{"formula": "HfPd₁₂In₃", "sg": "#123", "case": "point defect Li_{Pd} (site 2 of 5), substituted fraction x = 1/24", "xc": "hybrid DFT (HSE06)", "density of states N(E) averaged over approximately EF ± 0.4 eV [states/eV per atom]": 0.293}
{"formula": "InGa₂N₃", "sg": "#31", "case": "point defect Sn_{In}, substituted fraction x = 1/4", "xc": "DFT-PBEsol", "substitutional energy [eV]": 0.71}
{"formula": "ZrNiGe₂", "sg": "#129", "xc": "DFT (LDA)", "density of states N(E) averaged over approximately EF ± 0.4 eV [states/eV per atom]": 0.649}
{"formula": "Nb₂Co₃Al", "sg": "#194", "xc": "MACE-MPA-0 (machine-learned potential)", "average volume per atom [Å³ per atom]": 13.2}
{"formula": "CsCdTlCl₆", "sg": "#149", "case": "(112̄0)-oriented surface, 10.2 Å thick film", "xc": "DFT (r2SCAN)", "VBM depth below vacuum [eV]": 7.52}
{"formula": "Rb₂FeH₄", "sg": "#139", "xc": "r²SCAN+rVV10", "remark": "doubtful: it includes the strain energy of another functional's geometry", "ΔEf [eV per atom]": 0.04}
{"formula": "Y₂ScAlO₆", "sg": "#148", "case": "(112̄0)-oriented surface, 10.9 Å thick film", "xc": "HSE03", "electron affinity (EA) [eV]": 1.88}
{"formula": "Hf₄AlC₂Se", "sg": "#187", "case": "(112̄0)-oriented surface, 8.3 Å thick film", "xc": "MACE-MPA-0 (machine-learned potential)", "E_surf [J/m2]": 1.87}
{"formula": "Na₂LiNb₃Rh₃In₃", "sg": "#44", "xc": "BLYP", "remark": "doubtful", "harmonic mean of the directional hole effective masses [m0]": 0.305}
{"formula": "SrZn₁₁", "sg": "#141", "case": "point defect Ga_{Zn} (site 3 of 3), substituted fraction x = 1/22", "xc": "DFT (LDA)", "density of states N(E) averaged over approximately EF ± 0.4 eV [states/eV per atom]": 0.216}
{"formula": "SrAg₂GaSi", "sg": "#107", "case": "(100)-oriented surface, 8.9 Å thick film", "xc": "SOGGA", "E_surf [J/m2]": 1.06}
{"formula": "SrLa₂SnO₆", "sg": "#14", "case": "point defect In_{Sn}, substituted fraction x = 1/4", "xc": "DFT (r2SCAN)", "substitutional energy [eV]": 1.45}
{"formula": "Y₆S₃Te₂Se₄", "sg": "#1", "xc": "r²SCAN+rVV10", "harmonic mean of the directional hole effective masses [m0]": 0.989}
{"formula": "Zn₃SSeTe", "sg": "#44", "xc": "DFT-PBEsol", "ΔEf [eV per atom]": -0.59}
{"formula": "Zr₂AuC", "sg": "#63", "case": "(001)-oriented surface, 9.3 Å thick film", "xc": "DFT (r2SCAN)", "density of states N(E) averaged over approximately EF ± 0.2 eV [states/eV per atom]": 0.719}
{"formula": "Hg₃ZnS₄", "sg": "#8", "case": "(010)-oriented surface, 10.1 Å thick film", "xc": "hybrid DFT (HSE06)", "E_surf [J/m2]": 0.24}
{"formula": "Ga₅AlP₄As₂", "sg": "#6", "case": "point defect Si_{P} (site 1 of 4), substituted fraction x = 1/8", "xc": "DFT (r2SCAN)", "a [Å]": 6.787, "b-axis lattice constant [Å]": 3.909, "unit cell dimension c [Å]": 9.612, "average distance from the dopant site to its 4 nearest neighbors [Å]": 2.388, "volume change per atom [%]": 0.752}
{"formula": "ZrP₂O₆F₂", "sg": "#164", "case": "ultrathin sheet, 1 ML", "xc": "HSE06+D3", "VBM depth below vacuum [eV]": 9.23}
{"formula": "La₂GaAl₅", "sg": "#38", "case": "(010)-oriented surface, 6.6 Å thick film", "xc": "DFT (r2SCAN)", "density of states N(E) averaged over approximately EF ± 0.2 eV [states/eV per atom]": 0.774}
{"formula": "Sc₂InN₃", "sg": "#129", "case": "(100)-oriented surface, 9.6 Å thick film", "xc": "MS-B86bl", "remark": "doubtful: the gap is so narrow that the bands may be crossed or inverted", "calculated Eg (direct) [eV]": 0.094}
{"formula": "Cu3Au-type PtCu₃", "case": "point defect Y_{Pt}, substituted fraction x = 1/8", "xc": "r²SCAN+SOC", "substitutional energy [eV]": 0.88}
{"formula": "ZrTi4Ir", "sg": "C2/m", "case": "(100) surface, 16.1 Å film", "xc": "PET-OMat-S (machine-learned potential)", "E_surf [J/m2]": 2.07}
{"formula": "GaAlBN₃", "sg": "#4", "case": "neutral point defect V_{Ga}, 36-atom cell, chemical potentials of the pure elements", "xc": "SevenNet-0+D3(BJ) (machine-learned potential)", "E_f [eV]": 5.90}
{"formula": "SrLaAgTe₃", "sg": "#11", "xc": "DFT (r2SCAN)", "K0 [GPa]": 36}
{"formula": "Ti₂Mn₃Si", "sg": "#194", "case": "neutral point defect V_{Mn}, 36-atom cell, chemical potentials of the pure elements", "xc": "SOGGA", "remark": "doubtful: it includes the strain energy of another functional's geometry", "E_f [eV]": 2.71}
{"formula": "CmAs", "case": "slab cut parallel to the (001) plane, thickness ≈ 12 Å, Y substituted for the outermost Cm", "xc": "DFT (r2SCAN)", "density of states N(E) averaged over approximately EF ± 0.2 eV [states/eV per atom]": 0.060, "DOS spin polarization near EF [%]": 68.94, "maximum atom-resolved spin moment [μ_B]": 6.561}
{"formula": "Zr₃RuO", "sg": "#63", "xc": "DFT-PBEsol", "a [Å]": 3.268, "b-axis lattice constant [Å]": 11.28, "unit cell dimension c [Å]": 8.848, "density [g cm⁻³]": 7.959, "mean nearest-neighbour (NN) spacing [Å]": 2.374, "minimum atomic pair distance r_min [Å]": 2.291}
{"formula": "Al₂SiO₅", "sg": "#58", "case": "point defect In_{Si}, substituted fraction x = 1/4", "xc": "DFT-PBEsol", "calculated maximum gap around the Fermi energy [eV]": 4.095, "calculated gap between the highest occupied and lowest unoccupied levels [eV]": 0.000, "experimental value": "undoped Al2SiO5 (andalusite, Pnnm): band gap = 9.2 eV (300 K, normal-incidence specular reflectance)"}
{"formula": "PtTeSe₄", "case": "neutral point defect Pt_{Se} (next to 2 Pt and 1 Te) in a sheet, 36-atom cell, chemical potentials of the pure elements", "xc": "DFT-PBEsol", "E_f [eV]": 1.70}
{"formula": "KCr₃O₈", "sg": "#2", "xc": "hybrid DFT (HSE06)", "a [Å]": 5.150, "b-axis lattice constant [Å]": 5.150, "unit cell dimension c [Å]": 7.763}
{"formula": "RhCu₂Al₃", "sg": "#164", "case": "(112̄0)-oriented surface, 8.4 Å thick film", "xc": "DFT-PBEsol", "work function [eV]": 4.71}
{"formula": "Ca₂LaSe₃", "sg": "#164", "case": "point defect P_{Se} (next to 3 Ca and 3 La), substituted fraction x = 1/12", "xc": "AM05", "remark": "doubtful: it includes the strain energy of another functional's geometry", "substitutional energy [eV]": 0.83}